## AlCu3 (No. 59), Cu self-interstitial, a < b setting
PBEsol + transition-state theory with r2SCAN vibrations results
remark: the same calculation in r2SCAN missed its lab check on diffusion in compounds; the barrier is too low for transition-state theory
log10 Dd ∥ a (defect diffusivity in cm²/s, T = 300 °C): -3.2